Computed values

TaAlSi (space group Fdd2), slab: large | r2SCAN | meta-GGA (r2SCAN) adsorption energy for *H -0.76 eV
Pt2Cu (0001) (space group P-3m1), slab: large | r2SCAN | meta-GGA (r2SCAN) adsorption energy for *H -0.38 eV | OOH adsorption energy (r2SCAN) 4.30 eV | ΔE(H*) − ΔE(OOH*) computed with r2SCAN -4.69 eV
Cu2NiGe (201) (space group Pmmn), slab: large | r2SCAN | meta-GGA (r2SCAN) adsorption energy for *H -0.58 eV | meta-GGA (r2SCAN) adsorption energy for *S -1.53 eV | E_ads(H) − E_ads(S) (r2SCAN) 0.95 eV
Pd4AgHg3 (112) (space group P4/mmm), slab: large | r2SCAN | meta-GGA (r2SCAN) adsorption energy for *H -0.39 eV | meta-GGA (r2SCAN) adsorption energy for *S -0.64 eV | E_ads(H) − E_ads(S) (r2SCAN) 0.25 eV